| crystal | space group | theory | result | lab value |
|---|---|---|---|---|
| triclinic P1 S1 Sc1 Se3 | P-1 | r2SCAN+rVV10 | hole effective mass m_h* at 5° from the b* axis 0.73 m0; m_h at 7° to [001] 1.6 m0; effective hole mass along a direction tilted 7° from the normal to the b–c plane 3.2 m0 | - |
| rhombohedral CdS (cadmium(II) sulfide) | R3m | r2SCAN+rVV10 | effective mass of holes in the a–b plane 1.1 m0; hole effective mass along the c axis 1.4 m0 | CdS (wurtzite, P63mc): hole mass = 0.7 m_e (in the basal plane, heavy hole), hole mass = 0.81 m_e (along c, B valence band) |
| orthorhombic K2HgBr4 (potassium tetrabromomercurate(II)) | Pbam | r2SCAN+rVV10 | hole effective mass along the b axis 0.87 m0; hole effective mass along a 2.6 m0; hole effective mass along the c axis 2.7 m0 | - |
| trigonal Ac1 H1 O1 S1 | P3m1 | r2SCAN | effective mass of holes in the a–b plane 1.1 m0; hole effective mass along the c axis 1.1 m0 | - |
| EuGeN2 | I-42d | r2SCAN | effective mass of holes in the a–b plane 22 m0; hole effective mass along the c axis 25 m0 | - |
| tetragonal Cu1 F1 Ra1 S1 | P4/nmm | r2SCAN | effective mass of holes in the a–b plane 0.88 m0 | - |
| CoCm2(SO4)2(TeO3)2 | P-1 | r2SCAN+U | hole effective mass at 2° from the a axis 5.4 m0; hole effective mass along a direction 15° from [01−1] 22 m0 | - |
| monoclinic I3 Sb1 Zn3 | Pm | r2SCAN+rVV10 | hole effective mass along the b axis 0.12 m0; hole effective mass along a direction 15° from [101] 1.8 m0; hole effective mass along a direction 12° from [10−1] 1.9 m0 | - |